Task: estimate the r²SCAN result for Ag2P3O9 [P6_3/mcm].
Answer: average volume of silver atoms by Bader partitioning 17.5 Å^3, average volume of phosphorus atoms by Bader partitioning 3.0 Å^3 and average volume of oxygen atoms by Bader partitioning 15.4 Å^3